First-principles data

| Crystal | Space group | System | Functional | Remark | Result | experimental value |
|---|---|---|---|---|---|---|
| silicon | - | V<sub>Si</sub> (q = 0) center, 32 atoms per supercell | DFT (PBEsol) | - | average outward displacement of the defect's nearest neighbors -0.171 angstrom; largest displacement of a host atom 0.171 angstrom | - |
| Al<sub>6</sub>CoNiRu<sub>4</sub>(010) surface | Cmmm | 12.4 Å thick film | r2SCAN meta-GGA | - | theoretical band gap E<sub>g</sub> 0.00 eV | - |
| corundum-type indium sesquioxide(0001) surface | R-3c | 12.1 Å thick film | r2SCAN meta-GGA | - | E<sub>vac</sub> − E<sub>CBM</sub> 4.60 eV | In2O3 (Ia-3): electron affinity = 4.3 eV |
| BrClNa<sub>2</sub>(110) surface | P4/mmm | 8.7 Å thick film | DFT (PBEsol) | - | E<sub>vac</sub> − E<sub>CBM</sub> 1.92 eV | - |
| Ge<sub>5</sub>Si<sub>4</sub>Sn | Cm | Ga<sub>Si</sub> center (site 3 of 4), sublattice concentration 1/12 | revPBE+D3(BJ) | doubtful: it includes the strain energy of another functional's geometry | energy of substitution 0.11 eV | - |
| θ-tantalum mononitride(11-20) surface | P-6m2 | 5.9 Å thick film | DFT (PBE) | doubtful: it includes the strain energy of another functional's geometry | surface energy per unit area 3.36 J m-2 | - |
| CrCTe | Pmn21 | (100) surface, 6.8 Å film | DFT (PBE) | - | surface energy per unit area 0.43 J m-2 | - |
| Al<sub>3</sub>AsGaSb<sub>3</sub> | R3m | V<sub>As</sub> (q = 0) center, 32 atoms per supercell | r2SCAN meta-GGA | - | average outward displacement of the defect's nearest neighbors -0.165 angstrom; largest displacement of a host atom 0.879 angstrom | - |
| Mg<sub>2</sub>SSe<sub>3</sub>Zn<sub>2</sub> | P3m1 | - | HSE03 | - | theoretical largest energy gap near the Fermi level 2.748 eV; theoretical gap between the highest occupied and lowest unoccupied levels 2.748 eV | - |
| CdSnSeTe | R3m | - | DFT (PBEsol) | - | unit-cell edge length a 4.242 angstrom; cell length c 20.33 angstrom; D<sub>calc</sub> 6.880 g/cm³; average nearest-neighbor distance 2.919 angstrom; shortest interatomic distance d<sub>min</sub> 2.843 angstrom | - |
| Pb5S4Se | C2/m | (100) surface, 6.2 Å film | DFT (PBE) | - | surface energy per unit area 0.41 J m-2 | - |
| CuGaSSe | Cc | Br<sub>S</sub> center, +0.75% biaxial strain in the (001) plane ({001} in the parent tetragonal cell), 1/8 doping | vdW-DF-C09 | - | theoretical largest energy gap near the Fermi level 0.306 eV; theoretical gap between the highest occupied and lowest unoccupied levels 0.000 eV | undoped CuGaSSe (I-42d): optical gap = 1.92 eV (absorption) |